formula & symmetry & functional & result \\
\hline
TcBr3 & P63/mcm & r²SCAN with spin–orbit coupling & orbital moment μ_L of Tc for b-axis magnetisation 0.056 Bohr magnetons; orbital moment μ_L of Br for b-axis magnetisation 0.005 Bohr magnetons; Tc orbital moment for magnetization along [210] 0.018 Bohr magnetons; Br orbital moment for magnetization along [210] 0.005 Bohr magnetons \\
Ti2CoNiIr2Ga2 & P-4m2 & r²SCAN with spin–orbit coupling & orbital magnetic moment of cobalt with spins along c 0.031 Bohr magnetons; Co orbital magnetic moment (spin quantization axis along a) 0.033 Bohr magnetons \\
ScCoGa & P63/mmc & r²SCAN with spin–orbit coupling & orbital magnetic moment of gallium with spins along c 0.001 Bohr magnetons; Sc orbital moment for magnetization along [120] -0.007 Bohr magnetons; Ga orbital moment for magnetization along [120] 0.002 Bohr magnetons \\
Fe5Rh4Pd & P4/mmm & r²SCAN with spin–orbit coupling & Pd orbital magnetic moment (spin quantization axis along a) 0.034 Bohr magnetons \\
NiCr2Te6 & P-31m & r²SCAN with spin–orbit coupling & orbital magnetic moment of chromium with spins along c 0.016 Bohr magnetons; orbital magnetic moment of tellurium with spins along c 0.010 Bohr magnetons; Cr orbital moment for magnetization along [1 −1 0] 0.002 Bohr magnetons; Te orbital moment for magnetization along [1 −1 0] 0.012 Bohr magnetons \\
Ba2MnTe2F2 & P-4m2 & r²SCAN with spin–orbit coupling & orbital magnetic moment of manganese with spins along c 0.031 Bohr magnetons; Mn orbital magnetic moment (spin quantization axis along a) 0.030 Bohr magnetons \\
YTi2Co3 & P4/mmm & r²SCAN with spin–orbit coupling & orbital magnetic moment of yttrium with spins along c -0.007 Bohr magnetons; orbital magnetic moment of titanium with spins along c -0.012 Bohr magnetons; Y orbital magnetic moment (spin quantization axis along a) -0.005 Bohr magnetons; Ti orbital magnetic moment (spin quantization axis along a) -0.015 Bohr magnetons \\
Li4MnFeO6 & C2 & r²SCAN with spin–orbit coupling & orbital moment μ_L of Mn for b-axis magnetisation -0.012 Bohr magnetons; orbital moment μ_L of Fe for b-axis magnetisation 0.006 Bohr magnetons; orbital moment per Mn atom for M ∥ [0.92 0 1] -0.013 Bohr magnetons; orbital moment per Fe atom for M ∥ [0.92 0 1] 0.006 Bohr magnetons \\
Co5PdPt2 & I4/mmm & r²SCAN with spin–orbit coupling & orbital magnetic moment of palladium with spins along c -0.001 Bohr magnetons; orbital magnetic moment of platinum with spins along c 0.107 Bohr magnetons; Pt orbital magnetic moment (spin quantization axis along a) 0.109 Bohr magnetons \\
RaFeTeO6 & P312 & r²SCAN with spin–orbit coupling & orbital moment per Fe atom for M ∥ [1 0 0.69] 0.000 Bohr magnetons; orbital moment per Fe atom for M ∥ [−0.91 0 1] 0.014 Bohr magnetons \\
NbFe2B4 & Immm & r²SCAN with spin–orbit coupling & orbital moment per Fe atom for M ∥ [0 1 −0.08] 0.052 Bohr magnetons; Fe orbital magnetic moment (spin quantization axis along a) 0.038 Bohr magnetons \\
Cs3Fe2Cl9 & P-3m1 & r²SCAN with spin–orbit coupling & orbital magnetic moment of iron with spins along c 0.033 Bohr magnetons; Fe orbital magnetic moment (spin quantization axis along a) 0.031 Bohr magnetons \\